Relaxed structures from a DFT study of SiH2(NHtBu)2 adsorbed on bare MgO(100)

They can include metastable forms and reference structures, such as a clean host or a free molecule. Learned potentials proposed many of the starting structures, and made any amorphous part.

A slab (C8H22Mg48N2O48Si), relaxed in r2SCAN+rVV10 with the first 32 atoms held:
129
Lattice="11.8655 0 0 0 11.8655 0 0 0 28" pbc="T T F"
O 1.464 1.476 5
O 4.431 1.476 5
O 7.397 1.476 5
O 10.364 1.476 5
Mg 2.948 2.96 5.04
Mg 5.915 2.96 5.04
Mg 8.881 2.96 5.04
Mg 11.847 2.96 5.04
O 1.464 4.442 5
O 4.431 4.442 5
O 7.397 4.442 5
O 10.364 4.442 5
Mg 2.948 5.926 5.04
Mg 5.915 5.926 5.04
Mg 8.881 5.926 5.04
Mg 11.847 5.926 5.04
O 1.464 7.408 5
O 4.431 7.408 5
O 7.397 7.408 5
O 10.364 7.408 5
Mg 2.948 8.892 5.04
Mg 5.915 8.892 5.04
Mg 8.881 8.892 5.04
Mg 11.847 8.892 5.04
O 1.464 10.375 5
O 4.431 10.375 5
O 7.397 10.375 5
O 10.364 10.375 5
Mg 2.948 11.859 5.04
Mg 5.915 11.859 5.04
Mg 8.881 11.859 5.04
Mg 11.847 11.859 5.04
O 11.859 0.001 7.148
Mg 1.465 1.476 7.114
Mg 4.423 1.472 7.132
Mg 7.398 1.478 7.107
Mg 10.37 1.481 7.133
O 2.935 2.951 7.149
O 5.915 2.963 7.112
O 8.877 2.965 7.113
Mg 1.46 4.434 7.139
Mg 4.433 4.444 7.116
Mg 7.397 4.445 7.113
Mg 10.362 4.444 7.117
O 2.95 5.925 7.117
O 5.915 5.928 7.115
O 8.877 5.931 7.112
O 11.845 5.929 7.113
Mg 1.465 7.409 7.11
Mg 4.434 7.407 7.114
Mg 7.397 7.408 7.111
Mg 10.362 7.41 7.113
O 2.952 8.889 7.115
O 5.918 8.887 7.113
O 8.879 8.889 7.114
O 11.846 8.892 7.116
Mg 1.47 10.384 7.14
Mg 4.432 10.374 7.117
Mg 7.399 10.371 7.109
Mg 10.363 10.373 7.114
O 5.918 11.853 7.108
O 8.88 11.854 7.109
O 2.937 0.001 7.155
O 11.857 2.951 7.155
O 4.454 1.472 9.197
O 7.396 1.474 9.229
O 10.34 1.474 9.198
Mg 5.926 2.958 9.186
Mg 8.86 2.961 9.194
O 7.395 4.444 9.234
O 1.459 4.464 9.233
O 4.451 4.462 9.233
O 10.335 4.481 9.221
Mg 2.946 5.935 9.193
Mg 5.917 5.927 9.196
Mg 8.873 5.934 9.188
Mg 11.845 5.944 9.183
O 1.465 7.409 9.235
O 4.432 7.406 9.237
O 7.398 7.409 9.236
O 10.364 7.413 9.236
Mg 2.95 8.874 9.188
Mg 5.923 8.883 9.191
Mg 8.879 8.89 9.194
Mg 11.849 8.883 9.191
O 4.467 10.344 9.228
O 1.469 10.354 9.232
O 7.401 10.374 9.231
O 10.342 10.354 9.23
Mg 5.938 11.856 9.173
Mg 8.87 11.858 9.181
Mg 3.018 3.025 9.262
Mg 11.748 3.041 9.313
Mg 3.044 11.776 9.328
Mg 11.772 11.793 9.258
O 1.461 1.483 9.386
Si 1.449 1.481 11.102
H 0.313 0.399 11.151
H 2.58 2.565 11.177
H 5.107 1.226 11.446
H 9.483 2.051 11.431
H 9.67 3.821 11.572
N 2.589 0.219 11.654
N 0.303 2.722 11.678
H 0.812 3.592 11.796
H 4.754 10.531 11.756
H 2.052 11.232 11.799
C 9.707 2.873 12.116
C 4.696 1.325 12.451
H 4.284 2.331 12.534
C 3.637 0.258 12.711
C 11.099 2.66 12.72
C 4.307 10.747 12.729
H 10.821 0.501 12.82
H 8.944 2.888 12.898
H 3.573 9.964 12.944
H 5.499 1.22 13.184
H 11.381 4.756 13.207
C 11.096 1.328 13.473
H 5.081 10.702 13.498
C 11.38 3.787 13.715
H 0.212 1.118 13.9
C 2.994 0.525 14.076
H 2.518 1.509 14.082
H 0.488 3.646 14.191
H 10.371 1.375 14.289
H 2.233 11.639 14.302
H 10.617 3.818 14.495
H 3.741 0.504 14.873

A slab (C8H22Mg48N2O48Si), relaxed in r2SCAN+rVV10 with the first 32 atoms held:
129
Lattice="11.8655 0 0 0 11.8655 0 0 0 28" pbc="T T F"
O 1.464 1.476 5
O 4.431 1.476 5
O 7.397 1.476 5
O 10.364 1.476 5
Mg 2.948 2.96 5.04
Mg 5.915 2.96 5.04
Mg 8.881 2.96 5.04
Mg 11.847 2.96 5.04
O 1.464 4.442 5
O 4.431 4.442 5
O 7.397 4.442 5
O 10.364 4.442 5
Mg 2.948 5.926 5.04
Mg 5.915 5.926 5.04
Mg 8.881 5.926 5.04
Mg 11.847 5.926 5.04
O 1.464 7.408 5
O 4.431 7.408 5
O 7.397 7.408 5
O 10.364 7.408 5
Mg 2.948 8.892 5.04
Mg 5.915 8.892 5.04
Mg 8.881 8.892 5.04
Mg 11.847 8.892 5.04
O 1.464 10.375 5
O 4.431 10.375 5
O 7.397 10.375 5
O 10.364 10.375 5
Mg 2.948 11.859 5.04
Mg 5.915 11.859 5.04
Mg 8.881 11.859 5.04
Mg 11.847 11.859 5.04
O 11.859 0.001 7.148
Mg 1.465 1.476 7.114
Mg 4.423 1.472 7.132
Mg 7.398 1.478 7.107
Mg 10.37 1.481 7.133
O 2.935 2.951 7.149
O 5.915 2.963 7.112
O 8.877 2.965 7.113
Mg 1.46 4.434 7.139
Mg 4.432 4.444 7.116
Mg 7.397 4.445 7.113
Mg 10.362 4.444 7.118
O 2.949 5.925 7.117
O 5.915 5.928 7.115
O 8.877 5.931 7.112
O 11.845 5.929 7.113
Mg 1.465 7.409 7.11
Mg 4.434 7.407 7.114
Mg 7.397 7.408 7.111
Mg 10.362 7.41 7.113
O 2.952 8.889 7.115
O 5.918 8.887 7.113
O 8.879 8.889 7.114
O 11.846 8.892 7.116
Mg 1.471 10.384 7.14
Mg 4.432 10.374 7.118
Mg 7.399 10.371 7.109
Mg 10.363 10.373 7.114
O 5.918 11.853 7.109
O 8.879 11.854 7.109
O 2.937 0.001 7.155
O 11.857 2.951 7.155
O 4.455 1.472 9.198
O 7.396 1.474 9.229
O 10.34 1.474 9.198
Mg 5.926 2.958 9.186
Mg 8.86 2.961 9.194
O 7.395 4.444 9.234
O 1.459 4.464 9.233
O 4.451 4.462 9.233
O 10.335 4.481 9.221
Mg 2.946 5.935 9.193
Mg 5.917 5.927 9.196
Mg 8.873 5.934 9.188
Mg 11.845 5.944 9.184
O 1.465 7.409 9.235
O 4.432 7.406 9.237
O 7.398 7.409 9.236
O 10.364 7.413 9.236
Mg 2.95 8.874 9.188
Mg 5.923 8.883 9.19
Mg 8.879 8.89 9.194
Mg 11.849 8.883 9.192
O 4.467 10.344 9.228
O 1.469 10.354 9.232
O 7.401 10.374 9.231
O 10.342 10.354 9.23
Mg 5.938 11.856 9.173
Mg 8.87 11.858 9.181
Mg 3.018 3.025 9.262
Mg 11.748 3.041 9.313
Mg 3.044 11.776 9.328
Mg 11.773 11.793 9.258
O 1.461 1.483 9.385
Si 1.448 1.481 11.102
H 0.315 0.397 11.151
H 2.576 2.568 11.176
H 5.091 1.268 11.45
H 9.479 2.046 11.427
H 9.666 3.816 11.57
N 2.591 0.223 11.656
N 0.3 2.72 11.678
H 4.78 10.563 11.747
H 0.806 3.591 11.799
H 2.057 11.235 11.803
C 9.702 2.868 12.112
C 4.685 1.351 12.459
H 4.262 2.351 12.557
C 3.64 0.268 12.713
C 11.093 2.654 12.719
C 4.329 10.767 12.721
H 10.818 0.494 12.813
H 8.938 2.882 12.894
H 3.605 9.972 12.928
H 5.494 1.246 13.185
H 11.37 4.749 13.211
C 11.09 1.32 13.468
H 5.102 10.726 13.491
C 11.372 3.779 13.718
H 0.205 1.11 13.897
C 2.994 0.518 14.079
H 2.506 1.496 14.093
H 0.48 3.638 14.193
H 10.363 1.365 14.282
H 2.243 11.621 14.3
H 10.608 3.806 14.497
H 3.742 0.5 14.876

A slab (C8H22Mg48N2O48Si), relaxed in r2SCAN+rVV10 with the first 32 atoms held:
129
Lattice="11.8655 0 0 0 11.8655 0 0 0 28" pbc="T T F"
O 1.464 1.476 5
O 4.431 1.476 5
O 7.397 1.476 5
O 10.364 1.476 5
Mg 2.948 2.96 5.04
Mg 5.915 2.96 5.04
Mg 8.881 2.96 5.04
Mg 11.847 2.96 5.04
O 1.464 4.442 5
O 4.431 4.442 5
O 7.397 4.442 5
O 10.364 4.442 5
Mg 2.948 5.926 5.04
Mg 5.915 5.926 5.04
Mg 8.881 5.926 5.04
Mg 11.847 5.926 5.04
O 1.464 7.408 5
O 4.431 7.408 5
O 7.397 7.408 5
O 10.364 7.408 5
Mg 2.948 8.892 5.04
Mg 5.915 8.892 5.04
Mg 8.881 8.892 5.04
Mg 11.847 8.892 5.04
O 1.464 10.375 5
O 4.431 10.375 5
O 7.397 10.375 5
O 10.364 10.375 5
Mg 2.948 11.859 5.04
Mg 5.915 11.859 5.04
Mg 8.881 11.859 5.04
Mg 11.847 11.859 5.04
Mg 1.46 1.493 7.135
Mg 4.425 1.48 7.122
Mg 7.398 1.473 7.115
Mg 10.376 1.483 7.131
O 2.951 2.962 7.136
O 5.914 2.956 7.124
O 8.876 2.955 7.116
O 11.849 2.96 7.136
Mg 1.459 4.432 7.137
Mg 4.425 4.44 7.122
Mg 7.398 4.443 7.114
Mg 10.374 4.433 7.123
O 2.946 5.928 7.12
O 5.915 5.927 7.117
O 8.878 5.928 7.114
O 11.849 5.929 7.119
Mg 1.464 7.408 7.115
Mg 4.43 7.408 7.116
Mg 7.398 7.409 7.115
Mg 10.363 7.408 7.115
O 2.949 8.891 7.117
O 5.915 8.891 7.119
O 8.881 8.892 7.12
O 11.845 8.892 7.118
Mg 1.46 10.375 7.113
Mg 4.433 10.372 7.112
Mg 7.4 10.374 7.117
Mg 10.365 10.378 7.12
O 2.949 11.856 7.114
O 5.915 11.856 7.118
O 8.881 11.857 7.121
O 11.848 11.858 7.126
O 1.484 1.475 9.24
O 7.396 1.472 9.242
O 10.354 1.468 9.25
Mg 5.922 2.962 9.199
Mg 8.876 2.956 9.18
O 7.398 4.443 9.239
O 10.352 4.448 9.209
O 4.436 4.455 9.23
Mg 2.948 5.935 9.193
Mg 5.916 5.929 9.189
Mg 8.877 5.928 9.185
Mg 11.844 5.932 9.186
O 1.464 7.416 9.241
O 4.432 7.411 9.241
O 7.397 7.409 9.238
O 10.363 7.408 9.241
Mg 2.946 8.889 9.195
Mg 5.914 8.889 9.197
Mg 8.882 8.891 9.199
Mg 11.847 8.893 9.197
O 1.466 10.37 9.229
O 4.431 10.37 9.237
O 7.397 10.372 9.242
O 10.364 10.372 9.244
Mg 2.94 11.832 9.163
Mg 5.92 11.847 9.187
Mg 8.883 11.856 9.199
Mg 11.848 11.857 9.212
O 4.439 1.45 9.25
Mg 2.946 2.983 9.267
Mg 11.84 2.957 9.338
O 1.467 4.469 9.269
H 3.607 1.59 11.04
H 10.039 4.422 11.334
H 5.13 3.86 11.411
H 1.047 0.403 11.549
H 5.854 2.226 11.575
N 3.11 2.144 11.746
H 0.91 3.851 11.658
H 9.869 1.869 11.805
N 0.381 3.004 11.864
C 5.365 3.05 12.108
Si 1.489 1.676 12.17
C 10.392 4.54 12.358
H 11.056 5.412 12.38
C 10.201 2.087 12.823
C 4.089 2.562 12.794
C 11.136 3.294 12.828
H 6.077 3.42 12.849
H 3.237 4.545 12.947
H 9.551 4.75 13.022
H 4.86 0.565 13.126
H 10.707 1.196 13.208
H 9.331 2.273 13.456
H 1.457 1.373 13.626
C 3.495 3.711 13.604
C 4.45 1.39 13.714
H 2.598 3.398 14.14
H 3.575 1.025 14.253
C 11.632 3.572 14.254
H 4.217 4.064 14.343
H 0.456 4.42 14.259
H 5.201 1.692 14.447
H 0.269 2.712 14.695
H 10.784 3.829 14.892

The free adsorbate (C8H22N2Si), relaxed in r2SCAN+rVV10:
33
C8H22N2Si
Si -0.007 0 -1.642
H -0.764 0.972 -2.467
H 0.742 -0.971 -2.475
C 2.572 2.747 -0.187
C 1.263 1.992 0.049
C 0.086 2.886 -0.33
C 1.152 1.612 1.53
N 1.261 0.794 -0.8
H 2.623 3.645 0.431
H 3.429 2.116 0.069
H 2.662 3.034 -1.236
H -0.866 2.372 -0.173
H 0.085 3.783 0.292
H 0.145 3.187 -1.377
H 1.218 2.496 2.17
H 1.957 0.928 1.811
H 0.2 1.117 1.722
H 2.142 0.301 -0.761
C -0.084 -2.882 -0.324
C -1.263 -1.992 0.059
C -1.147 -1.611 1.54
C -2.57 -2.752 -0.171
N -1.269 -0.794 -0.79
H -0.146 -3.184 -1.37
H 0.867 -2.364 -0.173
H -0.077 -3.778 0.298
H -0.196 -1.113 1.728
H -1.953 -0.93 1.824
H -1.207 -2.495 2.18
H -2.663 -3.04 -1.219
H -3.428 -2.125 0.089
H -2.615 -3.651 0.447
H -2.149 -0.302 -0.743
